DFT results

1. m-hafnium(IV) oxide, defect pair of a sulfur atom occupying an oxygen lattice site and fluorine in an interstitial position, charge 0, spin 1/2, on the O site with 3 Hf at a mean 2.08 Å, about C1 symmetry, nucleus: F with 3 Hf at 2.24 to 2.52 Å, 4 O at 2.38 to 2.55 Å and 1 S at 2.54 Å, part of the defect, 2.54 Å from the atom with the most spin: PBEsol on HSE06 geometries (remark: this charge is never the stable one; in a test radical the isotropic part was over 25% off the all-electron value) ¹⁹F isotropic hfc constant 19.8 MHz, anisotropic ¹⁹F hyperfine constant b (A∥ = a + 2b) 26.4 MHz
2. cubic Y2O3 (Ia-3), Ca on Y's site next to F on O's site, charge -1, spin 1/2, on the Y site with 6 O at a mean 2.28 Å, about C1 symmetry, nucleus: F with 1 Ca at 2.30 Å and 3 Y at 2.34 to 2.42 Å, part of the defect, 2.34 Å from the atom with the most spin: r²SCAN on HSE06 geometries (remark: in a test radical the isotropic part was over 25% off the all-electron value) ¹⁹F isotropic hfc constant 208 MHz, anisotropic ¹⁹F hyperfine constant b (A∥ = a + 2b) 33.0 MHz
3. HfZrO4 (Pc), F on O's site next to Ti on Hf's site, polar orthorhombic phase, Hf and Zr in alternate (001) planes, charge +2, spin 1/2, on the O site with 1 Hf and 2 Zr at a mean 2.11 Å, about C1 symmetry, nucleus: F with 2 Zr at 2.11 to 2.24 Å and 1 Ti at 2.44 Å, part of the defect, 2.75 Å from the atom with the most spin: DD-PBE0 on HSE06 geometries ¹⁹F isotropic hfc constant -9.19 MHz, anisotropic ¹⁹F hyperfine constant b (A∥ = a + 2b) 1.48 MHz, net spin within the atom's Voronoi cell -0.002 electrons
4. InGaZnO4 (P2/m), W on In's site next to interstitial F, Ga and Zn ordered in rows, charge +1, spin 1/2, on the In site with 6 O at a mean 2.19 Å, about Cs symmetry, nucleus: F with 2 In at 2.19 Å, 3 O at 2.21 to 2.46 Å and 1 Ga at 2.33 Å, part of the defect, 3.52 Å from the atom with the most spin: PBEsol on HSE06 geometries (remark: sensitive to the k-mesh; rough, as it's sensitive to the k-mesh; in a test radical the isotropic part was over 25% off the all-electron value) ¹⁹F isotropic hfc constant 4.41 MHz, anisotropic ¹⁹F hyperfine constant b (A∥ = a + 2b) -2.76 MHz